Calculated properties

AgCu7 in Pmmm
functional: DFT (r2SCAN)
shear modulus: 46 GPa
Young modulus: 125 GPa

Cu2S in P43212
functional: r²SCAN+rVV10
shear modulus: 33 GPa
Young modulus: 90 GPa

Ti4ScN5 in Immm
functional: DFT (r2SCAN)
shear modulus: 195 GPa
Young modulus: 473 GPa

Au7BiBa4F32 in P1
functional: DFT (r2SCAN)
shear modulus: 8 GPa
Young modulus: 22 GPa